DFT results

1. Au3PtSi [Cm]: r2SCAN formation energy per atom -0.08 eV atom⁻¹
2. NbTa2Se2 [I4/mmm]: vdW-DF3-opt2 mass density 10.52 g/cm3, formation energy with respect to competing phases 68 meV per atom, Fermi-level density of states 0.37 per eV per atom